Calculated properties

antipolar o-Hf0.5Zr0.5O2 (Pbca) with 3.12% of cation sites occupied by Y and 3.12% by P, fully relaxed Hf15Zr15YPO64 supercell, one special quasi-random structure by r²SCAN+rVV10 => effective coordination number of Y 6.8, mean bond length of Y 2.258 Å, effective coordination number of Hf 6.7, mean bond length of Hf 2.131 Å, effective coordination number of Zr 6.6, mean bond length of Zr 2.142 Å
a-InZnO (In:Zn = 2:1), O atom (bonded to 3 In and 2 Zn; 2.79 Å from the defect) at an O vacancy (charge +2; the missing O was bonded to 3 In; nearest metals In at 1.9 Å, In at 2.2 Å, In at 2.5 Å, In at 3.0 Å and In at 3.2 Å) by LAK on r²SCAN geometries (remark: such values missed their lab check; a learned potential made the glass) => quadrupole coupling C_Q of ¹⁷O -2.05 MHz
polar orthorhombic (Pca21) ZrO2 with In on 6.25% of the cation sites and compensating vacancies on 1.56% of the O sites, (001) film at 0% biaxial strain, one quasi-random Zr30In2O63 cell, lowest unconstrained path found for polarization reversal in 32 formula units by r²SCAN+rVV10 => volume per cation site (at the transition state) 34.08 Å³, computed band gap (at the transition state) 3.9 eV
HfF4 (amorphous), ligand transfer F* + SiBr4 → Br* + SiFBr3, which hands Br to a top Hf atom (originally bonded to 6 F), A = 1.39 nm² per surface cell by rev-vdW-DF2//r²SCAN+rVV10 (remark: r2SCAN+rVV10 missed its lab check on barriers; one site of one small amorphous model) => activation barrier (from the adsorbed state) 0.68 eV, transition-state energy (relative to the separated reactants) 0.27 eV, reverse barrier (from the adsorbed products) 0.74 eV, overall barrier (largest rise from any state to a later one, desorption included) 0.68 eV
hydroxyl-covered anatase TiO2(001) with a terminal OH density of 4.7 × 10¹⁴ cm⁻², Cl atom (bonded to Si) of intact adsorbed SiHCl3, coverage 0.78 × 10¹⁴ cm⁻² by r²SCAN+rVV10 (remark: the real surface's full reconstruction is left out) => bond length Cl-Si 2.05 Å, height above the adsorbate-free surface's top heavy atom 1.8 Å
Al2SiO5 in the amorphous state, reaction Al-O + H2 → Al-H + H-O of one molecule with one Al-O bond, single typical site: bond length 1.74 Å, Al under attack with 4 O neighbors, departing O with 3 Al neighbors and angles to the bond of 100° and 129° by transition-state theory on r²SCAN+rVV10 (remark: not checked against measurements; a learned potential made the glass; other bonds change too; may be several orders of magnitude too high; the search is unsure in glasses with a metal; the attacked bond doesn't fully break; a higher saddle may lie on the way; no tunnelling or back reaction) => log10 of the rate constant in s⁻¹ (once the molecule is beside the bond, 25 °C) -11.4, log10 of the rate per bond in s⁻¹ (in equilibrium with the gas at 1 bar, 25 °C) -38.6
a-HfO2 (6.7 F/nm²), N atom (bonded to H and 2 C, and to Hf of the surface; donating an H bond to F) of intact adsorbed HNMe2, coverage 0.84 × 10¹⁴ cm⁻² by r²SCAN ΔSCF on r²SCAN+rVV10 geometries (remark: not checked against measurements; one small patch, and a learned potential made the glass; the surface is metastable, as it has a lower form; a bond of the surface opens) => core-level N 1s binding-energy shift (relative to N bonded to H and 2 C in gaseous HNMe2) 0.92 eV, initial-state part of the N 1s shift (relative to N bonded to H and 2 C in gaseous HNMe2) 2.42 eV, final-state (screening) part of the N 1s shift (relative to N bonded to H and 2 C in gaseous HNMe2) -1.50 eV
amorphous InGaZnO4 (cooled at 3 K/ps), O atom (bonded to 2 In and 2 Zn; 3.55 Å from the defect) at interstitial H (charge +1; as a hydroxyl; nearest metals Ga at 2.4 Å, Zn at 2.5 Å, In at 2.6 Å, In at 3.1 Å and Zn at 3.1 Å) by r2SCAN (remark: such values missed their lab check; a learned potential made the glass) => quadrupole coupling C_Q of ¹⁷O 3.96 MHz, field-gradient asymmetry η 0.41
beta-Ga2O3 [C2/m], S on O's site next to a vacancy of Ga, on the Ga site with 4 O neighbours at a mean 1.84 Å and the O site with 3 Ga neighbours at a mean 1.87 Å, net spin 0 μB at charge +1 and 1 μB at charge 0 by HISS (remark: one charge is never the lowest (negative U); the same atoms are lower as another defect; a lower electronic state was found; it has rearranged away from the named sites; the host also self-traps holes; such values missed their lab check) => vertical emission energy if radiative (hole capture at charge 0) 1.31 eV
a-GaZnO (Ga:Zn = 2:1), O atom (bonded to 2 Ga and 1 Zn; 3.16 Å from the defect) at an O vacancy holding one H (charge +1; as H on metal; the missing O was bonded to 3 Ga; nearest metals Ga at 1.7 Å, Ga at 2.1 Å, Ga at 3.0 Å, Ga at 3.0 Å and Zn at 3.1 Å) by r2SCAN (remark: such values missed their lab check; a learned potential made the glass) => quadrupole coupling C_Q of ¹⁷O -4.56 MHz, field-gradient asymmetry η 0.88
wurtzite Zn0.67Mg0.33O(0001) sandwiched between short-circuited N-terminated MoN(0001) electrodes, 8 cation planes thick, ordered alloy with zigzag chains of the rarer cation, NiAs-type MoN strained to fit the film, abrupt single-domain model, at the interface that the polarization points toward by r²SCAN+rVV10 (remark: not checked against measurements; an electrode reconstructed) => areal density of contacts from the film's Zn to the electrode's N 7.3 per nm², shortest length of contacts from the film's Zn to the electrode's N 2.09 Å, mean length of contacts from the film's Zn to the electrode's N 2.10 Å, areal density of contacts from the film's Mg to the electrode's N 7.3 per nm², shortest length of contacts from the film's Mg to the electrode's N 2.27 Å, mean length of contacts from the film's Mg to the electrode's N 2.27 Å
gas-phase dissociative ionization e⁻ + MnCp(CO)2(CNMe) → MnCp(CO)(CNMe) + CO⁺ + 2 e⁻, CNMe: methyl isocyanide by PBE0-D3(BJ)//ωB97X-D3(BJ) (remark: the double hybrid and the other functionals disagree; a ground state's spin is unsure) => thermochemical threshold energy at 0 K 15.90 eV
bare Si(100), with buckled dimers (p(2×2)), intact adsorbed TiI4, coverage 0.85 per nm² by r²SCAN on r²SCAN+rVV10 geometries (remark: at best metastable, as a reacted form is lower) => shift of the vacuum level by the adsorbate (relative to the adsorbate-free surface) 0.04 eV
reaction Al(C2H5)3Cl* + ZrCp2Cl* → Zr(C2H5)Cp2Cl* + Al(C2H5)2Cl* on Al-terminated D023-ZrAl3(110) by optB88-vdW//rev-vdW-DF2 (remark: the same calculation in rev-vdW-DF2 missed its lab check; the path's real top is probably higher; only an estimate, as no saddle converged) => activation barrier from the separately adsorbed reactants 1.10 eV
amorphous Ga-Zn oxide (Ga:Zn = 1:2), O atom (bonded to 2 Ga and 1 Zn; 3.00 Å from the defect) at an O vacancy (charge +2; the missing O was bonded to 1 Ga and 2 Zn; nearest metals Zn at 2.1 Å, Zn at 2.1 Å, Ga at 2.5 Å, Zn at 2.9 Å and Zn at 3.3 Å) by LAK on r²SCAN geometries (remark: such values missed their lab check; a learned potential made the glass; includes a lasting rearrangement of the glass) => quadrupole coupling C_Q of ¹⁷O 5.18 MHz
interstitial H near the Al2SiO5/GaN(0001) interface, Al2SiO5 on N-face GaN(000-1), interface 2, 5.1 Å deep in the GaN, 1 N neighbours for q = +1, 3 Ga for q = -1 by HSE06 (remark: one site in one model; one charge is only metastable; this method missed its lab check) => transition level above valence band of GaN (+1/0) 4.42 eV, transition level below conduction band of GaN (+1/0) -1.21 eV, transition level above valence band of amorphous Al2SiO5 (+1/0) 5.37 eV, transition level below conduction band of amorphous Al2SiO5 (+1/0) 0.35 eV
α-cristobalite SiO2(101) at a hydroxyl coverage of 4.9 nm⁻² (one OH per silanol Si), reaction O-Al(OiPr)2* + H2O → O-Al(OH)(OiPr)* + iPrOH (co-reactant's ligand exchange; following O-H* + Al(OiPr)3 → O-Al(OiPr)2* + iPrOH; the grafted Al is bonded to one O and one OH of the surface), lateral cell size 1.63 nm² by transition-state theory on rev-vdW-DF2//r²SCAN+rVV10 (remark: r2SCAN+rVV10 missed its lab check on barriers; the products lie above the transition state) => log10 of the rate constant of crossing the barrier in s⁻¹ (from the adsorbed state, 100 °C) 9.8, log10 of the rate constant of crossing the barrier in s⁻¹ (from the adsorbed state, 200 °C) 10.3, log10 of the rate constant of crossing the barrier in s⁻¹ (from the adsorbed state, 300 °C) 10.7, log10 of the rate constant of crossing the barrier in s⁻¹ (from the adsorbed state, 400 °C) 11.0
wurtzite ZnO [P63mc], N on O's site next to Na on Zn's site, charge +4, C1 symmetry, local vibrational mode: the 3rd highest of 5 found about its light atoms by PBEsol at r²SCAN's lattice (remark: its lab check passed, but had no case like this; further local modes may be missing) => harmonic wavenumber 820 cm-1
RuTi [Pm-3m], Ge migration by the vacancy mechanism, on Ti's site, paired with a vacancy of Ti by r2SCAN (remark: not checked against measurements; an upper bound; activation energies built on it missed their lab check) => migration barrier (in all three dimensions) 2.71 eV, top of the highest hop in which the guest moves (above the lowest guest-vacancy pair) 1.88 eV
GaAs [F-43m], substitutional O on the As site at the As core of a Lomer dislocation, Burgers vector 1/2⟨110⟩, line along ⟨110⟩, glide plane (001), core structure: 5/7 ring, one defect per 16.0 Å of line by HSE06 on r²SCAN geometries (remark: the same calculation in r2SCAN missed its lab check in Si; includes the potential of a charged line, which depends on the cell; the crystal between the cell's cores is strongly sheared) => binding energy to the dislocation (positive if they attract, charge +1) 1.42 eV, binding energy to the dislocation (positive if they attract, charge -1) 2.05 eV
substitutional gold on an titanium site in a-Ti38B25N37, average over sites by r2SCAN (remark: not checked against measurements; a learned potential made the glass; some hops differ from the host atom's; only 2 sites gave a value; sites were chosen for an easy hop of the host's atom) => activation energy of the vacancy hop relative to Ti's own (barrier difference less binding) -0.17 eV
ferroelectric t-PbZr0.5Ti0.5O3(001) (P4mm) between (001)-oriented vanadium plates with no voltage across them, 17 cation planes thick, ending in PbO, ordered alloy, bcc V strained to fit the film, single domain by RPBE on r²SCAN+rVV10 geometries (remark: not checked against measurements; the electrode is strained by up to 5.3%; an interface reacted) => out-of-plane electric field in the film (negative if it opposes the polarization) -1.0 MV/cm
cubic In2O3, complex formed by O-site N and In-site Zn, charge state +2, C1 symmetry by r2SCAN => bond length N-O (at the defect) 1.263 Å, net spin moment 2 μB
zinc blende ZnS, As interstitial defect by HSE06 (remark: a lower state may be missing; a further charge may be stable; this method missed its lab check) => lowest stable charge -1 e